Computed values

| Formula | Symmetry | Case | Functional | Remark | Electron affinity χ [eV] |
|---|---|---|---|---|---|
| NdZnAsO | P4/nmm | (100) surface, ending in NdZnAsO over NdZnAsO, from the bulk band edges | hybrid DFT (HSE06) | 4f levels left out | 2.47 |
| triclinic NaAu(CN3S2)2·3H2O (010) | #2 | H-terminated, with H and O beneath, from the bulk band edges | r²SCAN+rVV10 | - | 3.41 |
| InSeF | C2/m | (100) surface, ending in Se over F, from the bulk band edges | r²SCAN+rVV10 | - | 4.84 |
| monoclinic RuCoSr3O6 (110) | #15 | O-terminated, with Sr and Co beneath, from the bulk band edges | r²SCAN+U | - | 2.71 |
| BaSrMn2O6 | P63/mmc | (10-11) surface, ending in O (out of BaO3) over Sr, from the bulk band edges | hybrid DFT (HSE06) | - | 2.76 |
| monoclinic strontium monofluorophosphate (102) | #14 | terminated by F (out of SrPO2F), with SrPO2 (out of SrPO2F) and O beneath, from the bulk band edges | hybrid DFT (HSE06) | - | 0.68 |
| triclinic Mo6NaCl13 (001) | #2 | Na-terminated, with Cl beneath, from the bulk band edges | r²SCAN+U+rVV10 | - | 3.20 |
| delta′-SrSiO3 | P21/c | (100) surface, ending in O over O and Si, from the bulk band edges | DFT (r2SCAN) | - | 1.80 |
| rhombohedral NiLa2Ba2Te2O12 (10-17) | #148 | terminated by half a plane of O, with O beneath, from the bulk band edges | r²SCAN+U | - | 3.15 |
| tetragonal Cd4TeSeS2 (110) | #121 | Cd2TeSe-terminated, with Cd beneath, from the bulk band edges | r²SCAN+rVV10 | - | 4.94 |
| monoclinic AuAgSr2O4 (201) | #12 | O-terminated, with Sr2AgAuO2 beneath, from the bulk band edges | DFT (r2SCAN) | - | 2.64 |
| orthorhombic PdRb2Se2 (010) | #71 | Se-terminated, with Rb2Pd beneath, from the bulk band edges | hybrid DFT (HSE06) | - | 3.60 |
| monoclinic NbAlSr4O8 (001) | #14 | AlO-terminated, with O beneath, from the bulk band edges | DFT (r2SCAN) | - | 1.34 |
| In3CrF6 | R-3 | (11-20) surface, ending in In over In, 4 F, In and F, from the bulk band edges | hybrid DFT (HSE06) | - | 2.44 |
| orthorhombic perovskite yttrium scandate (100) | - | terminated by 2 O, with YO beneath, from the bulk band edges | DFT (r2SCAN) | - | 1.34 |
| La2GaN3 | C2/c | (010) surface, ending in half a plane of Ga4N2 over La2N3, from the bulk band edges | DFT (r2SCAN) | - | 1.89 |